DFT results

## Ce2N2Se (space group P-3m1)
r²SCAN results
max. polar LO freq.: 566 cm⁻¹